Computed values

Crystal & Space group & Method & Formation energy [eV per atom] \\
\hline
BaPdGe3 & I4mm & DFT (r2SCAN) & -0.59 \\